DFT results

When the reaction Y-O + HF → Y-F + H-O of one molecule with one Y-O bond in Y2O3 (amorphous) (one typical site: 2.19 Å bond, attacked Y with 6 O neighbors, leaving O with 4 Y neighbors, angles to the bond 107°, 110° and 133°) is calculated with r²SCAN on r²SCAN+rVV10 geometries (remark: the same calculation in r2SCAN+rVV10 missed its lab check on reaction energies; a learned potential made the glass; other bonds change too; the search is unsure in glasses with a metal; the molecule falls apart with no barrier; the attacked bond doesn't fully break), the reaction energy (from the free gas and the empty glass, negative if favourable) is -1.14 eV.
When the reaction Ru(tmm)(CO)3 → Ru(tmm)(CO)2* + CO (Ru(tmm)(CO)3 = tricarbonyl(trimethylenemethane)ruthenium) at a full inhibitor layer of acetic acid (bound by AcOH + OH* → C2H3O2* + H2O; 5.7 per nm²), less one molecule per cell, on wurtzite CoO(0001) with 5.7 bridging OH per nm² (a model of native cobalt oxide) (1.40 nm² periodic slab, gas held at 10 Pa) is calculated with transition-state theory on HSE06-D3(BJ)//r²SCAN+rVV10 (remark: not checked against measurements; with estimated vibrations), the log10 of the net rate per site in s⁻¹, ignoring competing reactions (150 °C) is -20.8, the log10 of the net rate per site in s⁻¹, ignoring competing reactions (250 °C) is -16.9 and the log10 of the net rate per site in s⁻¹, ignoring competing reactions (350 °C) is -14.3.